Computed values

We ran DD-PBE0 on HSE06 geometries on vanadium (V, which isn't a vacancy) on Si's site next to a vacancy of Si in 4H-SiC in P63mc (4H polytype, charge -2, spin 1/2, on the hexagonal site of Si and the quasi-cubic site of Si, about C1 symmetry, nucleus: Si with 4 C at 1.83 to 1.91 Å, 1.83 Å from the atom with the most spin, the higher in isotropic coupling's size of 2 such) (remark: the ground state is unsure) and found that its site spin magnetisation (Voronoi-cell integration) is 0.011 electrons. When the complex formed by a silicon-for-hafnium substitution and a niobium-for-hafnium substitution in baddeleyite-type HfO2 (charge 0, spin 1/2, about C1 symmetry, nucleus: Si with 4 O at 1.64 to 1.72 Å, part of the defect, 3.81 Å from the atom with the most spin) is calculated with PBEsol on HSE06 geometries, the site spin magnetisation (Voronoi-cell integration) is 0.003 electrons.